Calculations on DyBiBr6 (C2) with r2SCAN+rVV10 yield a density of 5.08 g/cm³ and an energy above competing phases of 1 meV/atom.